Computed values

According to SevenNet-l3i5 (machine-learned potential), GaAl2B2N5 in Cm has a bulk modulus of 228 GPa.
According to GGA-PBEsol, LiBi in P4/mmm has a bulk modulus of 39 GPa.
According to r²SCAN, Sc4AlRu3 in Im-3m has a bulk modulus of 134 GPa.
According to SevenNet-0 (machine-learned potential), Ag2NiSn in P4/nmm (remark: doubtful: it relaxed to a cell whose proportions differ from the given one's by over 8%) has a bulk modulus of 93 GPa.
According to PET-OMat-S (machine-learned potential), Ni2Al5 in C2/m has a bulk modulus of 108 GPa.
According to PET-OMat-S+D3(BJ) (machine-learned potential), Bi4SbAs3Se6Te6 in Pm has a bulk modulus of 39 GPa.
At the PET-OMAD-S (machine-learned potential) level, CsKPdBr4 in Pmmm shows a bulk modulus of 11 GPa.
At the MACE-MPA-0 (machine-learned potential) level, RbCd3HgAs3 in Pmm2 shows a bulk modulus of 22 GPa.
According to GGA-PBEsol, Sr2InAl7 in C222 has a bulk modulus of 55 GPa.
At the GGA-PBE level, Y4Bi3Sb in Pm-3m shows a bulk modulus of 56 GPa.
At the GGA-PBEsol level, Au5CuSn6 in P-3m1 shows a bulk modulus of 91 GPa.
At the MACE-MPA-0 (machine-learned potential) level, In12P6BiSb4As in Cm shows a bulk modulus of 48 GPa.
At the PET-MAD-S 1.6+D3(BJ) (machine-learned potential) level, Zr2Br7Cl in P1 shows a bulk modulus of 12 GPa.
According to DFT-LDA, AlInGa2S6 in R3 has a bulk modulus of 100 GPa.
At the GGA-PBE level, MoW2N3 in R32 shows a bulk modulus of 366 GPa.
According to PET-OMat-S (machine-learned potential), InGaNSb in P3m1 has a bulk modulus of 63 GPa.